Calculated properties

amorphous Si3N4, Bi on Si's site / hybrid DFT (HSE06) (remark: this method missed its lab check in oxides; a learned potential made the glass) / standard deviation over sites of the vertical level above valence band (charge +1 to 0): 0.69 eV / standard deviation over sites of the vertical level above valence band (charge 0 to -1): 0.47 eV / standard deviation over sites of the vertical level above valence band (charge -1 to 0): 0.33 eV
B$_{0.33}$C$_{0.42}$H$_{0.25}$ glass (2.004 g/cm3) / r²SCAN+rVV10 (remark: a learned potential made the glass) / harmonic heat capacity (100 K): 0.192 J/(g K) / harmonic heat capacity (150 K): 0.394 J/(g K) / harmonic heat capacity (200 K): 0.617 J/(g K) / harmonic heat capacity (250 K): 0.842 J/(g K) / harmonic heat capacity (300 K): 1.06 J/(g K) / harmonic heat capacity (400 K): 1.42 J/(g K)